[PBEsol on HSE06 geometries] antiferrodistortive SrTiO₃, point defect Ni_Ti, charge -2, spin 1, about C4h symmetry, nucleus: Ni with 6 O at 2.04 Å, part of the defect and with the most spin (remark: not checked against measurements; some of the distortion may be the host's own): quadrupole coupling eQVzz/h of ⁶¹Ni = 0.00 MHz